First-principles data

ordered Sc0.6In0.4N in I4/mmm
functional: PBE
remark: doubtful: the gap is so narrow that the bands may be inverted
harmonic average of the effective mass of holes over crystal directions: 0.476 m₀

Pb3Se2Te in Immm, -0.8% uniaxial strain along [010]
functional: PBE
harmonic average of the effective mass of holes over crystal directions: 0.126 m₀
strain energy: 0.722 meV per atom
applied uniaxial stress (σ > 0 for tension): -0.903 GPa

aluminium tantalate in I-4m2
functional: r²SCAN
harmonic average of the effective mass of holes over crystal directions: 2.687 m₀

MoWS2Se2 in P3m1
functional: PBE
harmonic average of the effective mass of holes over crystal directions: 0.806 m₀

ZrSnS3Se in P3m1, +1.5% biaxial strain in the (0001) plane
functional: r2SCAN+rVV10
harmonic average of the effective mass of holes over crystal directions: 0.356 m₀

Hf2GeSiO8 in I-4
functional: PBEsol
remark: doubtful
harmonic average of the effective mass of holes over crystal directions: 1.415 m₀

LiBO2 in P21/c, -0.5% biaxial strain in the (001) plane
functional: r²SCAN
remark: doubtful
harmonic average of the effective mass of holes over crystal directions: 2.139 m₀

Y5InN6 in C2/m
functional: PBEsol
harmonic average of the effective mass of holes over crystal directions: 0.496 m₀